## SiO2 (#182), biaxially strained by +2.4% in the (10-10) plane
Vashishta (force field) results
strain energy: 4.209 meV per atom
average of the two in-plane principal stresses (tension taken as positive): 1.793 GPa

## GaN (#194)
GW (G₀W₀@PBE) results
computed Eg: 2.23 eV
experiment: GaN (2H, P63mc): band gap 3.4 eV

## InGa2AlO6 (Cm)
PBEsol results
formation energy per atom: -2.04 eV per atom

## HgGeSe2 (#31), biaxially strained by +1.2% in the (001) plane
HSE06 results
remark: doubtful
computed Eg: 1.04 eV

## TaNbBi2 (#44)
PBE results
formation energy per atom: 0.44 eV per atom

## ZrTa3Si4 (#25), at a pressure of 12 GPa
PET-OMAD-S (machine-learned potential) results
remark: doubtful: it relaxed to a cell whose proportions differ from the given one's by over 8%
mean atomic volume: 15.1 Å^3/atom

## Ru, biaxially strained by -2.4% in the (11-20) plane
PBEsol results
perpendicular strain ε⊥ along the (11-20) normal: 1.712 %

## Al8P2As3Sb3 (#156)
PBE results
formation energy per atom: -0.34 eV per atom

## PbSn4S5 (#139), biaxially strained by -1.5% in the (001) plane
PBEsol results
strain energy: 6.021 meV per atom
average of the two in-plane principal stresses (tension taken as positive): -2.702 GPa

## InGa3Se2S2 (#156), at a pressure of 1.5 GPa
PBE+D3(BJ) results
lattice parameter along the a axis: 3.721 angstrom
c-axis length: 15.52 angstrom
calculated density: 4.872 g/cm^3
⟨dNN⟩: 2.447 angstrom
shortest bond length from Se to its first coordination sphere: 2.463 angstrom
d_max from Se to its first coordination shell: 2.464 angstrom

## alpha-GeTe
RPBE results
formation energy per atom: -0.09 eV per atom
experiment: formation enthalpy -33.5 kJ/mol

## GaNbC2 (#186), biaxially strained by +1.5% in the (11-20) plane
PBEsol results
lattice parameter along the a axis: 3.482 angstrom
c-axis length: 10.43 angstrom
calculated density: 5.741 g/cm^3
⟨dNN⟩: 2.027 angstrom
shortest bond length from Ga to its first coordination sphere: 2.067 angstrom
d_max from Ga to its first coordination shell: 2.138 angstrom